Calculated properties

Formula & Case & Functional & Result \\
\hline
the gas-phase ligand exchange Hf(N(CH3)2)3Cp + AlH3 → HfH(N(CH3)2)3 + AlH2Cp & - & ωB97X-D3(BJ) & singlet TS entropy with respect to the isolated reactants (step 1 of 2, 298 K, 1 bar) -166.0 J/(mol K); vibrational zero-point term in H(TS) − H(separated reactants) for elementary step 1 of 2 along the singlet route 10.2 kJ mol⁻¹ \\
the gas-phase ligand exchange Rh(acac)(cod) + BCl3 → Rh(cod)Cl + BCl2OC(CH3)(CHC(CH3)(O)) & acac: acetylacetonate, cod: 1,5-cyclooctadiene & ωB97X-D3(BJ) & singlet TS entropy with respect to the isolated reactants (step 2 of 2, 298 K, 1 bar) -179.9 J/(mol K); vibrational zero-point term in H(TS) − H(separated reactants) for elementary step 2 of 2 along the singlet route 2.8 kJ mol⁻¹ \\
gas-phase silylation Ir(cod)Cp + SiH4 → Ir(SiH3)(cod) + CpH & cod: 1,5-cyclooctadiene & ωB97X-D3(BJ) & singlet TS entropy with respect to the isolated reactants (step 2 of 2, 298 K, 1 bar) -158.8 J/(mol K); vibrational zero-point term in H(TS) − H(separated reactants) for elementary step 2 of 2 along the singlet route 3.3 kJ mol⁻¹ \\
gas-phase silylation Rh(Me-amd)(CO)2 + SiH4 → Rh(SiH3)(CO)2 + HMe-amd & HMe-amd: N,N'-dimethylacetamidine, Me-amd: N,N'-dimethylacetamidinate & ωB97X-D3(BJ) & relative entropy of the transition state with respect to the separated reactants at 298 K and 1 bar, singlet pathway -143.0 J/(mol K); zero-point term in the enthalpy of activation for the singlet pathway, referenced to separated reactants 0.8 kJ mol⁻¹ \\
formation of RhH(O)(PF3)3 and N2 from RhH(PF3)3 and N2O by gas-phase O-atom transfer & - & ωB97X-D3(BJ) & triplet-path TS entropy, step 1 of 2, at 298 K and 1 bar with respect to infinitely separated reactants -146.4 J/(mol K); ΔZPE‡ of step 1 of 2, triplet, vs. separated reactants -5.4 kJ mol⁻¹ \\